{"formula": "Sc₈Ni₂In", "sg": "C2/m, #12", "xc": "DFT (r2SCAN)", "average Bader volume of Sc [Å3]": 17.5, "average Bader volume of Ni [Å3]": 29.3, "average Bader volume of In [Å3]": 39.0}
{"formula": "SrIrIn₃", "sg": "P2₁/m, #11", "xc": "DFT (r2SCAN)", "average Bader volume of Sr [Å3]": 21.0, "average Bader volume of Ir [Å3]": 26.2, "average Bader volume of In [Å3]": 25.8}
{"formula": "Mg₂ScO₂(BO₃)", "sg": "Pbam, #55", "xc": "DFT (r2SCAN)", "average Bader volume of Mg [Å3]": 4.6, "average Bader volume of Sc [Å3]": 8.2, "average Bader volume of B [Å3]": 1.6, "average Bader volume of O [Å3]": 14.2}
{"formula": "MgAu₃Al₂", "sg": "P4/mmm, #123", "xc": "DFT (r2SCAN)", "average Bader volume of Mg [Å3]": 5.7, "average Bader volume of Au [Å3]": 26.5, "average Bader volume of Al [Å3]": 7.1}
{"formula": "Pb₂HgO₂IBr", "sg": "Cm, #8", "xc": "r2SCAN+rVV10", "average Bader volume of Pb [Å3]": 24.0, "average Bader volume of Hg [Å3]": 21.5, "average Bader volume of O [Å3]": 13.6, "average Bader volume of I [Å3]": 40.2, "average Bader volume of Br [Å3]": 34.0}
{"formula": "cubic K₂Sn₂O₃", "xc": "DFT (r2SCAN)", "average Bader volume of K [Å3]": 19.8, "average Bader volume of Sn [Å3]": 28.1, "average Bader volume of O [Å3]": 16.8}
{"formula": "Li₆NiF₈", "sg": "Fm3̄m, #225", "xc": "r2SCAN+U", "average Bader volume of Li [Å3]": 2.9, "average Bader volume of Ni [Å3]": 8.1, "average Bader volume of F [Å3]": 13.6}
{"formula": "Sr₃Rh₄Ge₄", "sg": "I4̄3m, #217", "xc": "DFT (r2SCAN)", "average Bader volume of Sr [Å3]": 18.9, "average Bader volume of Rh [Å3]": 21.4, "average Bader volume of Ge [Å3]": 21.6}
{"formula": "VFe₄Ni₁₅", "sg": "P4/mmm, #123", "xc": "DFT (r2SCAN)", "average Bader volume of V [Å3]": 9.0, "average Bader volume of Fe [Å3]": 10.1, "average Bader volume of Ni [Å3]": 11.2}
{"formula": "Mo₂MnB₂", "sg": "Immm, #71", "xc": "DFT (r2SCAN)", "average Bader volume of Mo [Å3]": 12.9, "average Bader volume of Mn [Å3]": 9.7, "average Bader volume of B [Å3]": 8.7}
{"formula": "Ba₅PtAu₂O", "sg": "Cmc2₁, #36", "xc": "DFT (r2SCAN)", "average Bader volume of Ba [Å3]": 31.8, "average Bader volume of Pt [Å3]": 41.8, "average Bader volume of Au [Å3]": 46.7, "average Bader volume of O [Å3]": 18.6}
{"formula": "La₄NiIn₁₂", "sg": "Im3̄m, #229", "xc": "DFT (r2SCAN)", "average Bader volume of La [Å3]": 24.0, "average Bader volume of Ni [Å3]": 17.0, "average Bader volume of In [Å3]": 26.9}
{"formula": "MgPd₁₄In", "sg": "P4/mmm, #123", "xc": "DFT (r2SCAN)", "average Bader volume of Mg [Å3]": 5.4, "average Bader volume of Pd [Å3]": 16.0, "average Bader volume of In [Å3]": 13.9}
{"formula": "Sc₆CO₃N₂", "sg": "C2/m, #12", "xc": "DFT (r2SCAN)", "average Bader volume of Sc [Å3]": 9.1, "average Bader volume of C [Å3]": 15.5, "average Bader volume of O [Å3]": 13.0, "average Bader volume of N [Å3]": 13.9}
{"formula": "CrMnNi₁₄", "sg": "P4/mmm, #123", "xc": "DFT (r2SCAN)", "average Bader volume of Cr [Å3]": 9.8, "average Bader volume of Mn [Å3]": 9.9, "average Bader volume of Ni [Å3]": 11.0}
{"formula": "C₆H₁₃Cl₂Fe₂NO₁₁", "sg": "Cc, #9", "xc": "r2SCAN+U+rVV10", "average Bader volume of N [Å3]": 13.4, "average Bader volume of H [Å3]": 4.0, "average Bader volume of Fe [Å3]": 8.1, "average Bader volume of C [Å3]": 6.5, "average Bader volume of O [Å3]": 16.3, "average Bader volume of Cl [Å3]": 33.3}
{"formula": "ScMgIn₂", "sg": "P4/mmm, #123", "xc": "DFT (r2SCAN)", "average Bader volume of Sc [Å3]": 13.5, "average Bader volume of Mg [Å3]": 7.6, "average Bader volume of In [Å3]": 33.0}
{"formula": "Sr₂RhZn₃", "sg": "Pmm2, #25", "xc": "DFT (r2SCAN)", "average Bader volume of Sr [Å3]": 20.3, "average Bader volume of Rh [Å3]": 29.5, "average Bader volume of Zn [Å3]": 24.9}
{"formula": "Ca2Pd3InGa4", "sg": "P-4m2", "xc": "DFT (r2SCAN)", "average Bader volume of Ca [Å3]": 14.3, "average Bader volume of Pd [Å3]": 24.1, "average Bader volume of In [Å3]": 22.1, "average Bader volume of Ga [Å3]": 18.4}
{"formula": "Fr₂Li₃Br₅", "sg": "C2/m, #12", "xc": "r2SCAN+rVV10", "average Bader volume of Fr [Å3]": 42.4, "average Bader volume of Li [Å3]": 3.9, "average Bader volume of Br [Å3]": 43.2}
{"formula": "Ca₂CoRu₃Si₄", "sg": "P4̄m2, #115", "xc": "DFT (r2SCAN)", "average Bader volume of Ca [Å3]": 12.8, "average Bader volume of Co [Å3]": 15.0, "average Bader volume of Ru [Å3]": 20.6, "average Bader volume of Si [Å3]": 15.5}
{"formula": "Ag2SO4", "sg": "I-42m", "xc": "DFT (r2SCAN)", "average Bader volume of Ag [Å3]": 19.7, "average Bader volume of S [Å3]": 3.5, "average Bader volume of O [Å3]": 14.9}
{"formula": "Dy3Rh4Ge13", "sg": "Pm-3n", "xc": "DFT (r2SCAN)", "average Bader volume of Dy [Å3]": 15.9, "average Bader volume of Rh [Å3]": 18.1, "average Bader volume of Ge [Å3]": 18.4}
{"formula": "BaCaPd₄", "sg": "F4̄3m, #216", "xc": "DFT (r2SCAN)", "average Bader volume of Ba [Å3]": 23.1, "average Bader volume of Ca [Å3]": 13.9, "average Bader volume of Pd [Å3]": 21.1}